Simulation summary

Q: What does r2SCAN give for B on Si's site next to a vacancy of O in α-quartz SiO2 [P3221] (charge +1)?
A: The Bader charge of one O atom 3.4 Å from the defect center is -1.61 e, the Bader charge of one Si atom 3.7 Å from the defect center is 3.24 e, the Bader charge of one Si atom 3.9 Å from the defect center is 3.23 e, the Bader charge of one Si atom 4.1 Å from the defect center is 3.23 e, the Bader charge of one O atom 4.1 Å from the defect center is -1.66 e and the Bader charge of one O atom 4.7 Å from the defect center is -1.61 e.

Task: estimate the ωB97X-D3(BJ) result for gaseous Hf(NH2)2(NMe2)2 (name: diamidobis(dimethylamido)hafnium).
Answer: center-to-ligand d_min(Hf–N) 2.033 Å, maximum centre-to-ligand Hf–N distance 2.058 Å, smallest N–Hf–N valence angle 108 ° and largest N–Hf–N bond angle 112 °

Q: What does RPBE give for the rhodium vacancy at the silicon-terminated (001) face of RhSi in the MnP structure (ideal bulk truncation, energetically most favorable termination) (remark: not checked against measurements; may depend on the cell's size; may not be converged with the cell's size; this ideal face wouldn't be stable in equilibrium)?
A: The 300 °C effective formation energy referred to the bulk crystal at stoichiometry is -0.36 eV.

Task: estimate the r2SCAN+rVV10 result for a t-HfO2 (112) slab in vacuum (P42/nmc, 8 cation layers) (indexed with a = 3.6 Å, b = 3.6 Å, c = 5.2 Å, coverage of 3 NH3 per 36 Å² on each surface) (remark: not checked against measurements; the film left that phase as it relaxed, and what it became depends on the search).
Answer: slab energy in excess of the bulk crystal and free NH3 at 0 K, divided by the total area of both surfaces 0.066 J m-2, formation energy relative to monoclinic P21/c bulk and gas-phase NH3 at 0 K 146.4 meV per cation and average adsorption energy E_ads per NH3 molecule, referenced to the clean slab (negative if favourable) -1.530 eV

Q: What does HSE06 give for a C atom occupying an O lattice site (C_O) in baddeleyite (ZrO2) (charge +2, spin 1, on the O site with 3 Zr at a mean 2.09 Å, about C1 symmetry, nucleus: Zr with 6 O at 2.03 to 2.19 Å and 1 C at 2.40 Å, 2.4 Å from the atom with the most spin) (remark: this charge is never the stable one; the ground state is unsure)?
A: The ⁹¹Zr quadrupole coupling constant CQ is 38.8 MHz, the quadrupolar asymmetry parameter ηQ is 0.83, the N↑ − N↓ in the atom's Voronoi cell is 0.085 electrons, the Ns↑ − Ns↓ in the atom's PAW sphere is 0.005 electrons, the spin-up minus spin-down p occupation in the atom's PAW sphere is 0.005 electrons and the d-orbital spin population in the atom's PAW sphere is 0.048 electrons.

Task: estimate the r2SCAN on r2SCAN+rVV10 geometries result for a Sn atom (bonded to 3 Ru of the surface) of reacted SnCl4 (split into Sn (on Ru) and 4 × Cl (on Ru)) on pristine Ru(0001) (adsorption density 0.99 nm⁻²) (remark: other products may be lower).
Answer: Bader atomic charge q(Sn) in the electronic ground state 0.45 e, Bader charge of Sn with the core hole (hole charge included) 0.26 e and Bader electron gain ΔN of the adsorbate in response to core ionization (overestimates the transferred charge) 1.17

Task: estimate the B3LYP-D4/C-PCM with no outer waters result for aqueous [RuF(OH)2(H2O)3] (octahedral, doublet).
Answer: maximum harmonic frequency ω_max 3809 cm-1

Task: estimate the r2SCAN result for a Ga atom (bonded to 4 O; 2.54 Å from the defect) at interstitial H (charge +1; as a hydroxyl; nearest metals Ga at 2.3 Å, Zn at 2.5 Å, Ga at 2.5 Å, Ga at 2.5 Å and Zn at 2.8 Å) in amorphous oxide with a metal composition of In:Ga:Zn = 1:4:1 (remark: not checked against measurements; a learned potential made the glass; without the cell's charged background, about 0.2 eV higher per unit of positive charge; with the core hole its sign may differ).
Answer: initial-state Ga 1s core-level shift (CLS) from the mean Ga binding energy in the defect-free film 0.17 eV and initial-state contribution to the Ga 1s binding energy shift, referenced to the same atom with no defect present 0.16 eV

Q: What does HSE06 (relaxed in HSE06) give for oxygen vacancy in amorphous In–Zn–O (In:Zn = 1:5) (realization no. 3 of the 150-atom cell) (remark: a learned potential made the glass; not checked against measurements; corrected for the glass's own relaxation; a lower path may be missing)?
A: The macroscopic migration barrier, highest saddle on the easiest long-range path minus deepest-site energy, q = +2 is 1.32 eV.

Task: estimate the RPBE-D3//r2SCAN+rVV10 result for XeF2 adsorbate on Si(111) with a complete Si–H termination layer (molecularly adsorbed at 0.87 per nm²) (remark: not checked against measurements; at best metastable, as a reacted form is lower in r2SCAN+rVV10).
Answer: E_slab+ads − E_slab − E_ads,free -0.18 eV

Task: estimate the HSE06 on r2SCAN geometries result for a Zn atom (bonded to 3 O; to 4 O without the defect; 1.83 Å from the defect) at an O vacancy (charge 0; the missing O was bonded to 1 In, 1 Ga and 2 Zn; nearest metals Zn at 1.8 Å, Ga at 1.9 Å, In at 2.0 Å, Zn at 2.5 Å and Zn at 3.7 Å) in amorphous InGaZnO4 (cooled at 270 K/ps) (remark: such values missed their lab check; a learned potential made the glass).
Answer: ⁶⁷Zn quadrupolar coupling constant C_Q -19.9 MHz

Q: What does r2SCAN give for a free-standing 1.04 nm diameter [110] nanowire of Au [Fm-3m] (14 atoms per repeat) (remark: this method missed its lab check on elements' work functions)?
A: The workfunction ϕ is 5.06 eV.